DFT-r2SCAN run on K2PuW3O12 (R-3m) finished: nearest neighbours (W–O) = 1.89 Å, nearest neighbours (Pu–O) = 2.21 Å, nearest neighbours (K–O) = 2.81 Å
r2SCAN+rVV10 run on Ba4UN4 (C2/m) finished: nearest neighbours (U–N) = 2.02 Å, nearest neighbours (Ba–N) = 2.61 Å
DFT-r2SCAN run on TiNbMo4 (Cmmm) finished: nearest neighbours (Mo–Mo) = 2.68 Å, nearest neighbours (Ti–Mo) = 2.77 Å, nearest neighbours (Nb–Mo) = 2.78 Å
DFT-r2SCAN run on Ru2AlGe (Fm-3m) finished: nearest neighbours (Ru–Al) = 2.58 Å, nearest neighbours (Ru–Ge) = 2.58 Å
DFT-r2SCAN run on ZrTi2InB (P4/mmm) finished: nearest neighbours (Ti–B) = 2.18 Å, nearest neighbours (Zr–B) = 2.30 Å, nearest neighbours (Zr–In) = 3.09 Å
r2SCAN+U run on AgPu2F8 (P-1) finished: nearest neighbours (Pu–F) = 2.25 Å, nearest neighbours (Ag–F) = 2.39 Å
DFT-r2SCAN run on Zr5Ga (P4/mmm) finished: nearest neighbours (Zr–Ga) = 2.94 Å, nearest neighbours (Zr–Zr) = 3.20 Å
DFT-r2SCAN run on MgNi2Zn (Fm-3m) finished: nearest neighbours (Mg–Ni) = 2.53 Å, nearest neighbours (Ni–Zn) = 2.53 Å
DFT-r2SCAN run on NiPdAu (P4/nmm) finished: nearest neighbours (Ni–Ni) = 2.39 Å, nearest neighbours (Ni–Pd) = 2.59 Å, nearest neighbours (Au–Au) = 2.80 Å
DFT-r2SCAN run on Co2RhPt9 (P4/mmm) finished: nearest neighbours (Co–Pt) = 2.72 Å, nearest neighbours (Pt–Pt) = 2.72 Å, nearest neighbours (Rh–Pt) = 2.75 Å
DFT-r2SCAN run on Y2Rh5InGe2 (P4/mbm) finished: nearest neighbours (Rh–Ge) = 2.46 Å, nearest neighbours (Y–Ge) = 2.79 Å, nearest neighbours (Rh–In) = 2.83 Å
DFT-r2SCAN run on NbRh4In3 (I4/mmm) finished: nearest neighbours (Nb–Rh) = 2.73 Å, nearest neighbours (Rh–In) = 2.73 Å
DFT-r2SCAN run on LuRhZn4 (F-43m) finished: nearest neighbours (Zn–Zn) = 2.49 Å, nearest neighbours (Rh–Zn) = 2.94 Å, nearest neighbours (Lu–Zn) = 2.95 Å
DFT-r2SCAN run on Y2Ge9 (Pmmn) finished: nearest neighbours (Ge–Ge) = 2.48 Å, nearest neighbours (Y–Ge) = 2.93 Å
DFT-r2SCAN run on CaP4O11 (P21/c) finished: nearest neighbours (P–O) = 1.46 Å, nearest neighbours (Ca–O) = 2.28 Å
DFT-r2SCAN run on Na2Cu5Si4O14 (P-1) finished: nearest neighbours (Si–O) = 1.61 Å, nearest neighbours (Cu–O) = 1.87 Å, nearest neighbours (Na–O) = 2.32 Å
r2SCAN+rVV10 run on CsRb3K2Bi2 (P3m1) finished: nearest neighbours (K–Bi) = 3.60 Å, nearest neighbours (Rb–Bi) = 3.81 Å, nearest neighbours (Cs–Rb) = 3.84 Å, nearest neighbours (Rb–Rb) = 3.85 Å
DFT-r2SCAN run on Sr2Au6SiAs (Pmmn) finished: nearest neighbours (Au–Si) = 2.37 Å, nearest neighbours (Au–As) = 2.48 Å, nearest neighbours (Sr–As) = 3.32 Å
DFT-r2SCAN run on CuAu2ZnAl (P21/m) finished: nearest neighbours (Cu–Zn) = 2.53 Å, nearest neighbours (Cu–Al) = 2.57 Å, nearest neighbours (Au–Al) = 2.60 Å
DFT-r2SCAN run on HfZrTiIn (P4/nmm) finished: nearest neighbours (Hf–Hf) = 3.02 Å, nearest neighbours (Ti–Ti) = 3.02 Å, nearest neighbours (Zr–In) = 3.02 Å
DFT-r2SCAN run on KCaNb2O6F (Imma) finished: nearest neighbours (Nb–O) = 1.98 Å, nearest neighbours (Ca–F) = 2.15 Å, nearest neighbours (K–F) = 2.45 Å
DFT-r2SCAN run on RbLiSiH6 (P312) finished: nearest neighbours (Si–H) = 1.60 Å, nearest neighbours (Li–H) = 1.92 Å, nearest neighbours (Rb–H) = 2.68 Å
r2SCAN+rVV10 run on C14H12N2O5 (P-1) finished: nearest neighbours (H–O) = 1.01 Å, nearest neighbours (H–N) = 1.06 Å, nearest neighbours (C–H) = 1.08 Å, nearest neighbours (C–O) = 1.24 Å, nearest neighbours (C–N) = 1.29 Å, nearest neighbours (C–C) = 1.34 Å
DFT-r2SCAN run on Y4Ga2Sn5 (P2/m) finished: nearest neighbours (Ga–Ga) = 2.47 Å, nearest neighbours (Ga–Sn) = 2.69 Å, nearest neighbours (Sn–Sn) = 2.93 Å, nearest neighbours (Y–Ga) = 3.11 Å
DFT-r2SCAN run on SrSiP2 (I-42d) finished: nearest neighbours (Si–P) = 2.25 Å, nearest neighbours (Sr–P) = 3.06 Å
DFT-r2SCAN run on VMn2Zn (P4/mmm) finished: nearest neighbours (Mn–Zn) = 2.61 Å, nearest neighbours (V–Mn) = 2.61 Å
r2SCAN+U run on Zn2NiF6 (C2/m) finished: nearest neighbours (Zn–F) = 1.89 Å, nearest neighbours (Ni–F) = 1.95 Å
DFT-r2SCAN run on HfFe2P2 (P-3m1) finished: nearest neighbours (Fe–P) = 2.22 Å, nearest neighbours (Hf–P) = 2.68 Å
DFT-r2SCAN run on Sr4Pd3In (Pmm2) finished: nearest neighbours (Pd–In) = 2.71 Å, nearest neighbours (Pd–Pd) = 2.81 Å, nearest neighbours (Sr–Pd) = 3.14 Å
DFT-r2SCAN run on RbF3 (P212121) finished: nearest neighbours (F–F) = 1.69 Å, nearest neighbours (Rb–F) = 2.83 Å
DFT-r2SCAN run on CeMnGe (P4/nmm) finished: nearest neighbours (Mn–Ge) = 2.62 Å, nearest neighbours (Ce–Ge) = 3.13 Å
DFT-r2SCAN run on LaPdPt (Imma) finished: nearest neighbours (Pd–Pd) = 2.75 Å, nearest neighbours (Pd–Pt) = 2.77 Å, nearest neighbours (La–Pt) = 3.24 Å